formula; symmetry; theory; remark; formation enthalpy [eV atom⁻¹]
Sc3Cu2Ga9; Immm; PBEsol; -; -0.45
In2Ga2AlAs5; I-4m2; HSE06; -; -0.44
Rh3Co4; R3m; PBEsol; -; 0.09
Ba2PtAl2; R-3m; HSE06; doubtful: it includes the strain energy of another functional's geometry; -0.64
Al2NP; Pmc21; LDA; doubtful: it includes the strain energy of another functional's geometry; -0.98
V2CSn MAX phase; -; r²SCAN; -; -0.41
Ba4AlInSn2As2; Pm; r²SCAN; -; -0.92
SnPb2P2Se6; P3; MS2; doubtful: it includes the strain energy of another functional's geometry; -0.24